Simulation summary

At the harmonic transition-state theory on r2SCAN+rVV10//rev-vdW-DF2 level, the reaction Ir(C2H4)2(Cp)* + O* → Ir(C2H4)2* + cyclo[CH(O)CHCHCHCH]* on Ir(111) precovered with 5.0 O per nm² (1.61 nm² cell) (remark: the same calculation in rev-vdW-DF2 missed its lab check on clean surfaces' barriers; the path may rise further; only an estimate, as no saddle converged; may be too fast, as any rise to the separated fragments isn't counted) shows a log10 of the forward rate constant in s⁻¹ (200 °C, per site at unit coverages) of -3.0, a log10 of the forward rate constant in s⁻¹ (300 °C, per site at unit coverages) of -0.1 and a log10 of the forward rate constant in s⁻¹ (400 °C, per site at unit coverages) of 2.0. At the harmonic transition-state theory on r2SCAN+rVV10//rev-vdW-DF2 level, the reaction CHC(O)CHCO* → CC(O)CHCO* + H* on Rh(100) (remark: the same calculation in rev-vdW-DF2 missed its lab check on barriers) shows a log10 of the forward rate constant in s⁻¹ (200 °C) of 7.3, a log10 of the forward rate constant in s⁻¹ (300 °C) of 8.5, a log10 of the forward rate constant in s⁻¹ (400 °C) of 9.3 and a log10 of the backward rate constant in s⁻¹ (300 °C, per site at unit coverages) of 6.7. At the harmonic transition-state theory on r2SCAN+rVV10//rev-vdW-DF2 level, N$_{2}$H$_{4}$(ads) → NH$_{2}$NH(ads) + H(ads) on Mo(110) at a N(CH$_{3}$)$_{2}$ precoverage of 2.7 nm⁻² (A = 1.12 nm²) (remark: the same calculation in rev-vdW-DF2 missed its lab check on clean surfaces' barriers) shows a log10 of the forward rate constant in s⁻¹ (200 °C) of 10.0, a log10 of the forward rate constant in s⁻¹ (300 °C) of 10.5, a log10 of the forward rate constant in s⁻¹ (400 °C) of 10.8 and a log10 of the backward rate constant in s⁻¹ (300 °C, per site at unit coverages) of -4.0. At the harmonic transition-state theory on rev-vdW-DF2 level, the cleavage of BH$_{3}$* into BH$_{2}$* and H* on the (0001) face of ruthenium predosed with 3.1 Me-amd per square nanometre (1.59 nm² cell, Me-amd: N,N'-dimethylacetamidinate) (remark: this method missed its lab check on clean surfaces' barriers) shows a log10 of the forward rate constant in s⁻¹ (200 °C) of 11.9, a log10 of the forward rate constant in s⁻¹ (300 °C) of 12.1, a log10 of the forward rate constant in s⁻¹ (400 °C) of 12.4 and a log10 of the backward rate constant in s⁻¹ (300 °C, per site at unit coverages) of 11.6.